[PBEsol] WV₂IrO₈ (Imm2), (100)-oriented surface, 9.8 Å slab: average nearest-neighbor distance = 1.854 Å, slab thickness between the outermost nuclei = 9.688 Å, shortest nearest-neighbor distance = 1.692 Å
[HSE06] ordered BaS₀.₂Se₀.₈ (Immm), (100)-oriented surface, 9.2 Å slab: average nearest-neighbor distance = 3.111 Å, slab thickness between the outermost nuclei = 6.862 Å, shortest nearest-neighbor distance = 3.013 Å
[r²SCAN] In₄AlAs₃Sb₂ (Cm), (010)-oriented surface, 6.5 Å slab: average nearest-neighbor distance = 2.609 Å, slab thickness between the outermost nuclei = 5.240 Å, shortest nearest-neighbor distance = 2.424 Å
[r²SCAN] CsSnSb (C2/m), (010) surface, 8.9 Å film: average nearest-neighbor distance = 3.195 Å, slab thickness between the outermost nuclei = 7.495 Å, shortest nearest-neighbor distance = 2.769 Å
[HSE06] Li₂MgTiO₄ (I4̄m2), (100)-oriented surface, 4.0 Å slab: average nearest-neighbor distance = 1.928 Å, slab thickness between the outermost nuclei = 2.440 Å, shortest nearest-neighbor distance = 1.782 Å
[r²SCAN] V₃CrMn (Cmcm), (001)-oriented surface, 6.1 Å slab: average nearest-neighbor distance = 2.410 Å, slab thickness between the outermost nuclei = 4.061 Å, shortest nearest-neighbor distance = 2.361 Å
[HSE06] InB₃N₄ (P3m1), (112̄0)-oriented surface, 6.9 Å slab: average nearest-neighbor distance = 1.584 Å, slab thickness between the outermost nuclei = 6.742 Å, shortest nearest-neighbor distance = 1.405 Å
[PBEsol] Fe₂PtPd (P4/mmm), (110)-oriented surface, 5.7 Å slab: average nearest-neighbor distance = 2.595 Å, slab thickness between the outermost nuclei = 3.789 Å, shortest nearest-neighbor distance = 2.535 Å
[HSE06] Zn₃SSe₂ (I4̄m2), (100)-oriented surface, 5.9 Å slab: average nearest-neighbor distance = 2.360 Å, slab thickness between the outermost nuclei = 4.316 Å, shortest nearest-neighbor distance = 2.289 Å
[r²SCAN] Ca₂PtAu (P2₁/m), (010)-oriented surface, 4.4 Å slab: average nearest-neighbor distance = 2.800 Å, slab thickness between the outermost nuclei = 2.351 Å, shortest nearest-neighbor distance = 2.790 Å
[r²SCAN] Sr₂Ca₄La (P3m1), (112̄0)-oriented surface, 3.9 Å slab: average nearest-neighbor distance = 3.853 Å, slab thickness between the outermost nuclei = 2.501 Å, shortest nearest-neighbor distance = 3.621 Å
[HSE06] ordered Rb₀.₅K₀.₅Cl (Fm3̄m), (110)-oriented surface, 8.1 Å slab: average nearest-neighbor distance = 3.321 Å, slab thickness between the outermost nuclei = 5.577 Å, shortest nearest-neighbor distance = 3.245 Å
[r²SCAN] TiAl₆ (C2/m), (100)-oriented surface, 14.2 Å slab: average nearest-neighbor distance = 2.732 Å, slab thickness between the outermost nuclei = 13.05 Å, shortest nearest-neighbor distance = 2.716 Å
[PBEsol] Hf₂MnRh, (110) slab, thickness ≈ 9 Å, Fe substituted for the outermost Mn: average nearest-neighbor distance = 2.643 Å, thickness between the outermost atoms = 6.754 Å, distance from a substituted site to the nearest host atom in the film = 2.542 Å
[r²SCAN] D024 TiPt₃ (P6₃/mmc), (0001)-oriented surface, 6.7 Å slab: average nearest-neighbor distance = 2.702 Å, slab thickness between the outermost nuclei = 4.467 Å, shortest nearest-neighbor distance = 2.696 Å
[r²SCAN] BaZn₂InSn (P4/nmm), (100)-oriented surface, 9.3 Å slab: average nearest-neighbor distance = 2.892 Å, slab thickness between the outermost nuclei = 7.277 Å, shortest nearest-neighbor distance = 2.640 Å